Calculated properties

Calculations on K4IrO4 [C2/m, no. 12] with HISS yield a computed largest gap near E_F of 3.197 eV, a computed gap between the highest occupied and lowest unoccupied levels of 3.197 eV and a largest local spin magnetic moment μ_spin of 1.528 Bohr magnetons.

With HISS, we obtain for a Sc4Rh2CoPd(10-10) slab [R-3m, no. 166] (slab thickness = 6.5 Å) a computed band gap of 0.00 eV.

Calculations on FeCo2 [R3m, no. 160] with PBEsol yield a near-Fermi-level density of states (DOS, window half-width ≈ 0.4 eV) of 1.121 states/eV per atom, a degree of spin polarisation around E_F of -44.29 % and a largest local spin magnetic moment μ_spin of 2.745 Bohr magnetons.

With r²SCAN, we obtain for a neutral Mo vacancy in Mo3S3Br [R-3, no. 148] (28 atoms per supercell, pure elements as reference) a formation enthalpy of 2.23 eV.

Calculations on a HfZrSn(10-10) slab [P-62m, no. 189] (slab thickness = 13.3 Å) with PBEsol yield a surface energy of 1.98 J/m².

With HISS, we obtain for a neutral Ta vacancy in TaNb2N3 [Imm2] (24-atom cell) a near-Fermi-level density of states (DOS, window half-width ≈ 0.4 eV) of 0.177 states/eV per atom.

Calculations on a neutral Rh vacancy in BaRh2B2 [I4/mmm, no. 139] (25 atoms per supercell, pure elements as reference) with r2SCAN+SOC (remark: doubtful: it includes the strain energy of another functional's geometry) yield a formation enthalpy of 3.90 eV.

Calculations on a neutral Au vacancy (next to 4 Au, 3 Cu and 5 Pd) in Pd3Au4Cu [C2/m] (32-atom cell, from the pure elements) with r2SCAN+SOC (remark: doubtful: it includes the strain energy of another functional's geometry) yield a formation enthalpy of 1.37 eV.

With HSE06+D3, we obtain for a sheet of Cu2SnBr6 [R-3] (2 layers) an electron affinity of 5.05 eV.

Calculations on CrIr3 [Pm-3m, no. 221] with mTASK (remark: doubtful) yield a near-Fermi-level density of states (DOS, window half-width ≈ 0.4 eV) of 0.673 states/eV per atom, a degree of spin polarisation around E_F of 27.67 % and a largest local spin magnetic moment μ_spin of 3.056 Bohr magnetons.

Calculations on Sc2CuGa2 [C2/m, no. 12] with PET-OMat-S (machine-learned potential) yield a K_0 of 84 GPa.

Calculations on a NaYTl2Cl6(11-20) slab [R-3, no. 148] (slab thickness = 15.0 Å) with PBEsol yield a surface energy of 0.25 J/m².